With Boltzmann equation in the hybrid HSE06, we obtain for Mg2TaN3 (space group Cmc21) a ratio of coherences' conductivity κ$_C$ to total lattice thermal conductivity at room temperature (Boltzmann equation, HSE06) of 0.48 %, a κ$_L$ anisotropy (max/min) at room temperature from the HSE06 phonon BTE of 1.19, a phonon thermal conductivity κ$_{ph}$ at room temperature in the direction of poorest heat conduction, calculated with HSE06 of 30.3 W/m·K, a HSE06 mean relative line width of the phonon modes at room temperature from the Peierls-Boltzmann equation of 0.64 % and a mean phonon thermal conductivity at room temperature from Boltzmann transport with the HSE06 hybrid functional of 32.51 W/m·K.

Calculations on Pr$_4$Re$_6$O$_{19}$ (space group I23) with r2SCAN, with independent particles yield an Im(ñ) of the film at 365 nm of 0.25 and a film refractive index at 365 nm of 2.78.

With r²SCAN, we obtain for the (10$\bar{1}$2) surface of YZr$_2$N$_3$ (space group P$\bar{3}$m1) a surface energy σ of 1.45 J m⁻².

With r2SCAN+rVV10, we obtain for Ce3InC (space group Pm-3m) a net spin moment of 0.50 μB per atom.

Calculations on Bi4ZnO9 (space group P2/c) with HSE yield a computed minimum direct band gap of 2.60 eV and a crystallographic density D$_x$ of 8.63 g/cm^3.

Calculations on Ti$_3$SiO (space group Cmcm) with r2SCAN with the coupling to phonons yield an electronic heat capacity coefficient γ$_{el}$ (r2SCAN functional) of 5.30 mJ/(mol K²).

Calculations on Ba2CuScO4 (space group P4/mmm) with a thermal average over PBEsol's bands (fitted to HSE06's) yield an n-type conductivity effective mass from HSE06 bands of 1.505 mₑ.

With HSE, we obtain for ordered Ga$_{0.25}$Al$_{0.75}$As (space group P$\bar{4}$3m) a computed E$_g$ of 1.89 eV. In the lab, Ga0.25Al0.75As (alloy, F-43m) shows a band gap of 2.0 eV (300 K, indirect, Schottky barrier photoresponse).

With r2SCAN+U, we obtain for CaVO$_2$ (space group C2/m) (remark: the magnetic order is undecided) a net spin moment of 0.00 μB per atom.

With r2SCAN+rVV10, we obtain for the (114) surface of Li2HgTl (space group P4/mmm) a surface energy σ of 0.73 J m⁻².

With r²SCAN, we obtain for the (100) surface of Nd$_2$NiO$_4$ (space group P4$_2$/ncm) (remark: may be polar) a surface energy σ of 2.06 J m⁻².

Calculations on La$_2$Ir$_5$B$_4$ (space group Fmmm) with Meep, on r2SCAN yield a contrast of the reticle's dense line/space pattern of 96.9 % and a two-pitch best-focus delta of the mask of 5.6 nm.

With r²SCAN, we obtain for Cu$_2$ZnSiTeS$_3$ (space group Cm) a computed E$_g$ of 1.17 eV.

With r²SCAN, we obtain for bixbyite In$_2$O$_3$ a m*$_{DOS}$,e of 0.21 mₑ, a valence-band DOS effective mass of 14.82 mₑ, a closest approach in energy of the next band to the lowest conduction band in the vicinity of the CBM of 4.11 eV, an electron effective mass in the lightest direction of 0.21 mₑ, a m*$_e$ along the heaviest axis of 0.21 mₑ and an absolute CBM offset between spin channels of 0.00 eV. In experiments on it, the electron mass is 0.3 m_e (density-of-states).

With Boltzmann equation in r2SCAN+U, we obtain for V2SiO5 (space group Fddd) (remark: without scattering by spins) a κ$_L$,max/κ$_L$,min at room temperature from the r²SCAN+U phonon BTE of 2.48, a lattice thermal conductivity along the least conductive direction at room temperature (BTE, r2SCAN+U) of 6.85 W/m·K, an average lattice thermal conductivity at room temperature from the Boltzmann transport equation with r2SCAN+U of 13.23 W/m·K and a r2SCAN+U direction-averaged lattice thermal conductivity κ$_L$ for 50 nm grains at room temperature of 8.4 W/m·K.

Calculations on Y$_4$Sb$_3$Se (space group Cmmm) with r²SCAN yield an incompressibility of 67 GPa.

Calculations on Y$_3$Bi$_2$Te (space group Immm) (wavelength: 1310, thickness: 10) with r2SCAN+rVV10 yield a red–green coordinate a* of -1, a yellowness (b*) of -2, a CIE 1976 a,b chroma of 2, an α$_{sol}$ (flat surface) of 62 %, a visible light transmission (VLT) at 10 nm film thickness of 39 % and a width of the energy window where the principal components of Re ε differ in sign of 0.00 eV.

Calculations on CsCrO3F (space group Cc, no. 9) with HSE06+D3 yield a computed minimum direct band gap of 4.60 eV, a crystallographic density D$_x$ of 3.63 g/cm^3 and an E$_{compound}$ − E$_{competing}$ phases of 68 meV per atom.

With TASK, we obtain for defect chalcopyrite ZnAl$_2$Se$_4$ a computed offset of the lowest direct gap above the band gap from the TASK meta-GGA of 0.00 eV.

Calculations on the (10$\bar{1}$4) surface of ordered YMg$_{0.5}$Zn$_{1.5}$ (space group P$\bar{3}$m1) with r²SCAN yield a surface energy σ of 1.14 J m⁻².

Calculations on ordered Mg$_{0.5}$Hg$_{0.5}$SnAs$_2$ (space group I$\bar{4}$) with r²SCAN yield a computed minimum direct band gap of 0.11 eV and a computed E$_g$ (with SOC) of 0.00 eV.

With r²SCAN, we obtain for SrGaTaO$_5$ (space group C2/c) a crystallographic density D$_x$ of 6.36 g/cm^3, an E$_{compound}$ − E$_{competing}$ phases of -5 meV per atom and an energy of cohesion of 6.30 eV atom⁻¹.

Calculations on MnSnO4 (space group I41md) with HSE yield a computed minimum direct band gap of 2.60 eV and a computed E$_g$ (with SOC) of 2.44 eV.

Calculations on Sc5Sb4S (space group I4/mmm) with r2SCAN+rVV10 yield a width of the energy window where the principal components of Re ε differ in sign of 0.00 eV, a CIE 1976 a,b chroma of 1, a lightness in CIE L*a*b* colour space of 71.1, a red–green coordinate a* of 0.00, a yellowness (b*) of 1 and a minimum plasma frequency over polarization directions of 2.02 eV.